Calculated properties

1. amorphous HfO2 with 6.7 F per nm², F atom (bonded to 2 Hf of the surface) of reacted ClF3 (split into ClF2 (on Hf) and F (on Hf)), coverage 0.84 per nm²: HSE06 ΔSCF on r2SCAN+rVV10 geometries (remark: its lab check passed, but had no case like this; one small patch, and a learned potential made the glass; the surface is metastable, as it has a lower form; other products may be lower) F 1s BE (vs. E_vac of the adsorbate-free surface, one-point calibration to experiment) 689.92 eV